Simulation summary

[r²SCAN] MoCoGe (F-43m), (211) surface: surface energy = 1.90 J m⁻²
[GGA-PBEsol] (0001)-oriented Ti₃Au₂C₂ surface (R3̄m, No. 166): surface energy = 0.93 J m⁻²
[r²SCAN] (112̄4)-oriented BaPd₂Sn surface (P6₃/mmc, No. 194): surface energy = 0.83 J m⁻²
[r²SCAN] (331)-oriented NiBe₃ surface (Fm3̄m, No. 225), ISPIN = 1 (remark: perhaps lowered by a distortion): surface energy = 2.33 J m⁻²
[r²SCAN] LaTh (P4/mmm), (110) surface: surface energy = 0.91 J m⁻²
[r²SCAN] (010)-oriented Na₃PtO₄ surface (P2/c, No. 13): surface energy = 0.64 J m⁻²
[r²SCAN] (010)-oriented Zr₃AlGe₂Si₃ surface (Cmcm, No. 63): surface energy = 1.51 J m⁻²
[r²SCAN] (102)-oriented GdTa₃O₉ surface (P2₁/m, No. 11): surface energy = 1.05 J m⁻²
[r²SCAN] (113)-oriented Zr₃GeO₈ surface (Fmm2, No. 42): surface energy = 1.25 J m⁻²
[r²SCAN] (100)-oriented ZrRhGe surface (F4̄3m, No. 216): surface energy = 1.51 J m⁻²
[r²SCAN] (001)-oriented Zr₃Co₃₉Ga₃₈ surface (P4/m, No. 83): surface energy = 1.79 J m⁻²
[r2SCAN+rVV10] (001)-oriented Mg₂HfSn₂Se₈ surface (C2/m, No. 12) (remark: may be polar): surface energy = 0.54 J m⁻²
[r2SCAN+rVV10] (100)-oriented Tl₂WO₄ surface (P1̄, No. 2), another termination: surface energy = 0.45 J m⁻²
[r²SCAN] (201̄)-oriented ordered Sn₀.₁Si₀.₉ surface (Cc, No. 9) (remark: may be polar): surface energy = 1.41 J m⁻²
[r2SCAN+rVV10] (102̄)-oriented AcI₃ surface (P2₁/m, No. 11): surface energy = 0.17 J m⁻²
[r²SCAN] (101̄2)-oriented Sc₂Ti₃B₂C₄ surface (P6₃/mmc, No. 194): surface energy = 2.79 J m⁻²
[r²SCAN] LaTaC2 (Pnma), (001) surface: surface energy = 1.17 J m⁻²
[r2SCAN+U+rVV10] (11̄0)-oriented Y₃CuO₆ surface (P1̄, No. 2): surface energy = 1.14 J m⁻²
[r²SCAN] (021̄)-oriented Ni₆RhZn₃Ga₂ surface (P1, No. 1), ISPIN = 1: surface energy = 1.70 J m⁻²
[r²SCAN] (001)-oriented Ba₆NiBi₂ surface (Amm2, No. 38): surface energy = 0.36 J m⁻²
[r²SCAN] (121)-oriented BaCaSiO₄ surface (Pnma, No. 62) (remark: perhaps lowered by a distortion): surface energy = 1.02 J m⁻²
[r²SCAN] (100)-oriented Tl₂Mg₇Zn₁₅Te₂₄ surface (P1, No. 1): surface energy = 0.32 J m⁻²
[r²SCAN] Sc2Co3Al (P63/mmc), (11-22) surface: surface energy = 1.95 J m⁻²
[r²SCAN] (112̄1)-oriented Ni₂CuGe₃ surface (P6₃/mcm, No. 193): surface energy = 1.10 J m⁻²